Calculations on a nearest-neighbor Zr(Y)–Zr(Y) pair in cubic yttrium oxide [Ia3̄] (charge -1, spin 1/2, on the Y site with 6 O at a mean 2.28 Å and the Y site with 6 O at a mean 2.28 Å, about C1 symmetry, nucleus: Zr with 6 O at 2.16 to 2.26 Å, part of the defect and with the most spin) with r2SCAN on HSE06 geometries (remark: hardly checked against measurements for such a metal; the orbital term is left out, and may be large; the isotropic part lacks core polarization; in a test radical the isotropic part was over 25% off the all-electron value) yield a ⁹¹Zr dipolar hyperfine term T (A∥ = a_iso + 2T) of -8.88 MHz.
Calculations on an In atom (bonded to 6 O at 2.11 to 2.39 Å) in non-crystalline In–Ga–Zn oxide with [In]:[Ga]:[Zn] = 2:3:1 (defect-free, quenched sample 8) with HSE06 on r2SCAN geometries (remark: such values missed their lab check, which had only other elements; a learned potential made the glass; the sign means little, as η is near 1) yield a ¹¹⁵In quadrupolar coupling constant C_Q of -153 MHz.